{"compound": "KNa2P", "system": "film with its surfaces parallel to the (110) planes, approximately 8 Å thick, indexed in the ordered unit cell, with In on the outermost Na sites", "method": "HSE06", "work function Φ [eV]": 2.34}
{"compound": "Ba3MnSb2O6", "space_group": "P-3", "system": "La substituting for Ba (9-fold site), 1 in 9", "method": "PBEsol", "D(E) averaged from about 0.4 eV below to about 0.4 eV above EF [states/eV per atom]": 0.191, "spin polarisation in the vicinity of the Fermi level [%]": 26.64, "total spin magnetic moment of the cell [μB]": 13.23, "maximum local spin moment [μB]": 3.779}